First-principles data

EV93 gives AgBiCl8Cr2 (I422) (remark: not the ground state; doubtful) a hole mass (harmonic mean over directions) of 4.220 m_e. mTASK predicts that AgAlGeO4 (I-4) (remark: doubtful) has a hole mass (harmonic mean over directions) of 4.133 m_e.